Calculated properties

Calculations on the aqueous cleavage of the Si-Si bond of SiH2-SiH2 in the ring SiH2(SiH2)3 (a cluster model of amorphous silicon) by water (3 further explicit waters, in pure water, direct path with no adduct) with ωB97M-V/C-PCM//B3LYP-D4 (remark: this method missed its lab check) yield a G$_{rel}$ of the reactant complex (RC) at 25 °C, with the infinitely separated reactants set to zero of 22.5 kJ/mol, a G$_{rel}$ of TS1 (Si-O formation, Si-Si scission, H transfer, T = 25 °C, isolated reactants as zero) of 99.8 kJ/mol, a Gibbs energy with respect to the infinitely separated reactants of the intermediate with the bond cleaved and a new group attached to the centre at 25 °C of 68.6 kJ/mol, a ΔG(separated reactants → TS2) at 25 °C with 2 H transfers in TS2 of 71.2 kJ/mol and a ΔG(separated reactants → product complex) at 25 °C of -90.6 kJ/mol.
Calculations on an O atom (of a hydroxyl; neighbours Ga at 2.15 Å (which has 5 O), In at 2.19 Å (6 O), In at 2.27 Å (3 O); H at 0.969 Å; 0.97 Å from the defect) at interstitial H (charge -1; as a hydroxyl; nearest metals In at 2.6 Å, Ga at 2.6 Å, In at 2.6 Å, Ga at 2.9 Å and Ga at 3.3 Å) in amorphous In-Ga-Zn oxide (In:Ga:Zn = 1:2:1) with LAK on r2SCAN geometries (remark: such values missed their lab check; a learned potential made the glass; metals trap two of the electrons, and in HSE06 such forms are almost never as stable as charge +1; includes a lasting rearrangement of the glass) yield an electric quadrupole coupling constant C_Q of the O-17 nucleus of -6.14 MHz and a quadrupolar asymmetry of 0.26.
With r2SCAN+rVV10, we obtain for a 6-atom Mo cluster on monolayer MoSe2 (lowest flat-lying form) a smallest Mo-Mo separation within the cluster of 2.13 Å, a min. distance to a surface selenium atom of 2.51 Å, a sum of the Bader charges of the cluster atoms of 1.20 e, a cluster-projected net spin moment, Hirshfeld scheme of 0.2 μB and a binding energy of the cluster to the surface, relative to the free cluster in the same frozen geometry (positive if bound) of 4.24 eV.
Calculations on the band of the bend of OH bonded to Si (mixed with the antisymmetric Si-O stretch of OH bonded to Si; motion of the slab's own bonds; the lower in wavenumber of 2 such; 5 modes per cell) on α-quartz SiO2(0001) with 9.7 geminal silanols per nm² (1.4 nm² cell) with r2SCAN+rVV10 yield a participation of the named motion in the band of 73 %.
Calculations on HCN on Si-terminated TaSi$_2$(10-12) with detailed balance with unit sticking on optB88-vdW//rev-vdW-DF2 (remark: the same calculation in rev-vdW-DF2 missed its lab check on binding energies) yield a log10 of the desorption rate constant in s⁻¹ at 200 °C of -3.5, a log10 of the desorption rate constant in s⁻¹ at 300 °C of 0.2 and a log10 of the desorption rate constant in s⁻¹ at 400 °C of 2.7.
Calculations on initially bare diamond(100), with symmetric dimers (2×1), after adsorbing 15.8 H per nm² (1.01 nm² cell) with r2SCAN+rVV10 (remark: from a provisional projection; r2SCAN+rVV10's magnetism here may be an artefact) yield a H-C ICOHP (avg.), added H attached to 1 C of -8.42 eV and a mean H-C bond order (ICOBI) for added H bonded to 1 C of 0.93.
With r2SCAN on r2SCAN+rVV10 geometries, we obtain for the reaction Zr-O + H2O → Zr-OH + H-O of one molecule with one Zr-O bond in Zr$_2$Al$_2$O$_7$ (amorphous) (at one 2.06 Å bond picked as typical, with the attacked Zr bonded to 8 O, and the leaving O to 3 Zr at angles of 111° and 121° to the bond) (remark: the same calculation in r2SCAN+rVV10 missed its lab check on reaction energies; a learned potential made the glass; other bonds change too; the search is unsure in glasses with a metal; the attacked bond doesn't fully break) a reaction energy relative to the gas-phase molecule and the pristine glass (negative = exothermic) of 1.80 eV.
With r2SCAN with HSE06 band edges, we obtain for a molybdenum substitutional (MoSi) in diamond cubic Si in Fd-3m (remark: less sure for a partly filled d or f shell; a charge may not be stable) a (0/-) defect level above the top of the valence band of 1.12 eV and a (0/-) defect level below the bottom of the conduction band of 0.02 eV. In the lab, Si (Fd-3m) shows a defect level above the valence band of 0.3 eV (for Mo, acceptor).